DFT results

According to PBEsol, the band of the symmetric N-C stretch of CH3 bonded to N (mixed with the torsion of OH bonded to Si; the lower in wavenumber of 2 such; one mode per cell) at the reacting site after the step O-SiMe3* + SiH(NMe2)3 → O-SiH(NMe2)2* + SiMe3(NMe2) (earlier: SiMe3(NMe2) binds at O-H and loses NMe2 as HNMe2) on alpha-cristobalite SiO2 (101) surface carrying 4.9 × 10¹⁴ single silanols/cm² (cell area 1.6 nm²) (remark: not checked against measurements; the product may have lower forms) has an infrared intensity I⊥ (per cell, field perpendicular to the surface plane) of 38 km/mol. At the r2SCAN+rVV10 level, the band of the Si-C stretch of CH3 bonded to Si (mixed with the wag of SiH2 bonded to C and Si; one mode per cell) at the reacting site after the step SiH3CH3(g) → SiH2CH3* + H* (at an adatom and the nearest rest atom (bare Si and bare Si)) on clean Si(111)-2×2 with adatoms (1.5 nm² cell) (remark: not checked against measurements; the product may have lower forms) shows an infrared intensity I⊥ (per cell, field perpendicular to the surface plane) of 9.8 km/mol.